{"formula": "YCuSe2", "sg": "P2/m", "case": "Fe on Cu's site, in the growth that favours it most", "xc": "r2SCAN with HSE06 band edges", "formation energy with Fermi level in mid gap [eV]": 1.14}
{"formula": "YTi0.25V0.75O3", "sg": "No. 62", "case": "disordered solid solution", "xc": "r2SCAN+U", "volume [Å³/atom]": 11}
{"formula": "half-Heusler ZrRhBi", "case": "(111)-oriented surface, top layer Bi, then Rh and, on the other side, top layer Zr, then Rh", "xc": "r2SCAN", "mean surface energy [J/m²]": 1.68, "mean tensile surface stress averaged over directions [N/m]": 1.0}
{"formula": "Ag2CdO4", "sg": "No. 88", "case": "C substituting for O", "xc": "r2SCAN with HSE06 band edges", "zero phonon line (hole capture at charge 0) [eV]": 1.73, "relaxation energy (hole capture at charge 0) [eV]": 0.57, "mean phonon energy (hole capture at charge 0) [meV]": 45, "classical barrier to nonradiative capture (hole capture at charge 0) [eV]": 0.59, "emission peak if radiative (hole capture at charge 0) [eV]": 1.16, "emission width at 300 K (hole capture at charge 0) [eV]": 0.45}
{"formula": "HZO", "sg": "No. 7", "case": "Zr monovacancy neighboring interstitial H, ordered alloy phase", "xc": "HSE06", "remark": "v_Zr can rearrange into a lower defect", "binding energy (positive if they attract) (v_Zr(-2) + H_i(+1) → v_Zr–H_i(-1)) [eV]": 1.79, "binding energy (positive if they attract) (v_Zr(-4) + H_i(+1) → v_Zr–H_i(-3)) [eV]": 2.30}
{"formula": "BaGeTeO6", "sg": "No. 149", "case": "N substituting for O", "xc": "r2SCAN with HSE06 band edges", "unpaired electrons (charge +1)": 2, "unpaired electrons (charge 0)": 1, "unpaired electrons (charge -1)": 0.00}
{"formula": "NbSe5", "sg": "No. 63", "case": "(021)-oriented surface, top layer a half-occupied layer of Se, then a half-occupied layer of Se and Se", "xc": "r2SCAN+rVV10", "surface energy [J/m2]": 0.2}
{"formula": "La2Ni2Zn", "sg": "No. 71", "case": "(001)-oriented surface, top layer La, then Ni2Zn", "xc": "r2SCAN", "surface energy [J/m2]": 0.9}
{"formula": "NdMoO4Br", "sg": "No. 2", "case": "F substituting for O, 2i site at (0.19, 0.43, 0.7)", "xc": "r2SCAN with HSE06 band edges", "unpaired electrons (charge +1)": 0.00, "unpaired electrons (charge 0)": 1}
{"formula": "HfZr2FeCu2Al3", "sg": "Amm2", "case": "(010) surface, ending in Zr over Cu", "xc": "r2SCAN", "outer atoms move out from slab middle (Zr) [Å]": -0.20}
{"formula": "ScMg0.5Al0.5", "sg": "No. 221", "case": "disordered solid solution", "xc": "r2SCAN", "formation energy [eV/atom]": -0.3}
{"formula": "TaNb3Ru4", "sg": "No. 123", "case": "(100)-oriented surface, top layer a half-occupied layer of Ru, then TaNb3", "xc": "r2SCAN", "work function [eV]": 4.0}
{"formula": "LaPdSn2", "sg": "No. 63", "case": "(010)-oriented surface, top layer Sn, then La", "xc": "r2SCAN", "work function [eV]": 4.6}
{"formula": "double perovskite Sr2CdWO6", "sg": "No. 14", "case": "(010)-oriented surface, top layer O, then O, from the bulk band edges", "xc": "r2SCAN", "electron affinity [eV]": 2.9}
{"formula": "Sr2Ca2P2O", "sg": "No. 139", "case": "(101)-oriented surface, top layer CaO, then Sr, from the bulk band edges", "xc": "r2SCAN", "ionization potential [eV]": 2.6}
{"formula": "Ba2P2TeO9", "sg": "No. 2", "case": "interstitial H, in the growth limit that most favours this defect", "xc": "r2SCAN with HSE06 band edges", "formation energy with Fermi level in mid gap [eV]": 0.83}
{"formula": "CuCdGaS3", "sg": "No. 8", "case": "(010)-oriented surface, top layer CuCdGaS3, then CuCdGaS3, from the bulk band edges", "xc": "HSE06", "electron affinity [eV]": 4.2}
{"formula": "AgIr(SO4)2", "sg": "C2/m", "case": "C on O's site, site 8j at 0.02 0.26 0.29", "xc": "r2SCAN with HSE06 band edges", "transition level above valence band (+1/0) [eV]": 0.77, "transition level below conduction band (+1/0) [eV]": 2.85, "transition level above valence band (0/-1) [eV]": 2.26, "transition level below conduction band (0/-1) [eV]": 1.36}
{"formula": "ZrFeP", "sg": "No. 62", "case": "(001)-oriented surface, top layer Fe, then P", "xc": "r2SCAN", "surface energy [J/m2]": 2.0}
{"formula": "Zn4MnTe5", "sg": "No. 8", "case": "(010)-oriented surface, top layer Zn4MnTe5, then Zn4MnTe5", "xc": "r2SCAN+rVV10", "surface energy [J/m2]": 0.5}
{"formula": "Gd3Nb0.7Sb0.3O7", "sg": "No. 63", "case": "disordered solid solution", "xc": "r2SCAN", "remark": "The cell didn't keep the structure that is given, since the atoms of one kind of site moved 0.22 Å together, so its values are those of a distorted form", "volume [Å³/atom]": 14}
{"formula": "ZrCo2Si2", "sg": "No. 139", "case": "(101)-oriented surface, top layer a half-occupied layer of Zr, then Co", "xc": "r2SCAN", "work function [eV]": 3.8}
{"formula": "zinc-blende ZnS", "sg": "F-43m", "case": "Ge on S's site", "xc": "r2SCAN with HSE06 band edges", "zero phonon line (electron capture at charge +1) [eV]": 2.12, "relaxation energy (electron capture at charge +1) [eV]": 0.52, "mean phonon energy (electron capture at charge +1) [meV]": 24, "lower bound on the Huang Rhys factor (electron capture at charge +1)": 21.6, "classical barrier to nonradiative capture (electron capture at charge +1) [eV]": 1.21, "emission peak if radiative (electron capture at charge +1) [eV]": 1.59}
{"formula": "Cd2SnGeP4", "sg": "No. 82", "case": "Ge monovacancy, in the growth limit that most favours this defect", "xc": "r2SCAN with HSE06 band edges", "formation energy with Fermi level in mid gap [eV]": 1.54}